Q: What does r²SCAN+rVV10 shifted to the HSE06 gap give for MnRb₂SeS₂ (space group #12)?
A: The refractive index n along [010] at λ = 589 nm is 1.96, the principal refractive index at 589 nm (7° from a) is 2.69 and the index of refraction at 589 nm almost perpendicular to the ab-plane is 4.06.